Crystal  System  Method  Calculated bandgap [eV]
InS  2D slab, uniaxially strained in-plane by +1.5%, normal to a shortest lattice vector, remaining dimensions unchanged  r2SCAN  2.0